Computed values

According to PBEsol ΔSCF on r²SCAN+rVV10 geometries, a surface Ru atom (bonded to 9 Ru, and to S of the adsorbate; level with the adsorbate-free surface's top heavy atom; one of 2 alike) beside reacted MeSH (split into CH3S (on Ru) and H (on Ru)) on clean (0001) surface of ruthenium (coverage = 0.99/nm2) (remark: its lab check passed, but had no case like this; other products may be lower) has a core-level Ru 3d5/2 binding energy (from the Fermi level, calibrated to one measured line) of 279.73 eV and a core-level Ru 3d5/2 binding-energy shift (relative to the substrate's own line) of -0.26 eV.